Task: estimate the r2SCAN+rVV10 result for Br adsorbed on clean Si(111)-2×2 (adatom and rest-atom structure), 5.2 atoms/nm² (surface area of 1.53 nm² per cell) (remark: a rebuilt layer, which a real surface needn't reach; from a provisional projection).
Answer: mean ICOHP of the intact back bonds to Si before the modification (surface Si bonded to 1 Br of the added atoms) -4.93 eV and mean ICOHP of the intact back bonds to Si after the modification (surface Si bonded to 1 Br of the added atoms) -5.10 eV

Task: estimate the r2SCAN+rVV10 result for H-terminated 4H-SiC(000-1) (one H per top C) with 3.1 H per nm² replaced by Br (surface area of 0.98 nm² per cell) (remark: from a provisional projection; on the hexagonally stacked one of this polytype's two terraces).
Answer: mean ICOHP of the intact back bonds to Si before the modification (surface C bonded to 1 Br of the added atoms) -7.27 eV and mean ICOHP of the intact back bonds to Si after the modification (surface C bonded to 1 Br of the added atoms) -7.24 eV

Q: What does r2SCAN+rVV10 give for an otherwise bare NiSi(010) slab (Pnma, with b the smallest lattice parameter) carrying 14.2 N adatoms per nm² (surface area of 1.13 nm² per cell) (remark: a rebuilt layer, which a real surface needn't reach; from a provisional projection; the starting surface has a lower form)?
A: The mean ICOHP of the intact back bonds to Si before the modification (surface Ni bonded to 1 N of the added atoms) is -1.92 eV and the mean ICOHP of the intact back bonds to Si after the modification (surface Ni bonded to 1 N of the added atoms) is -1.84 eV.